Calculations on the ligand transfer Cl* + HI → I* + HCl, which hands I to a top Hf atom (originally bonded to 4 O and 3 Cl) on chlorinated monoclinic HfO2(-111), with 9.2 Cl per nm² (1.31 nm² cell) with r2SCAN+rVV10 (remark: includes the strain of a crowded layer; the saddle may be that of another motion) yield a r(I-Hf) at the TS, bond formed of 3.03 angstrom, a r(H-Cl) at the TS, bond formed of 1.29 angstrom, a hydrogen-iodine distance in the transition-state geometry, for the bond that breaks of 4.24 angstrom and a lower bound on the imaginary frequency of the transition state of 286 1/cm.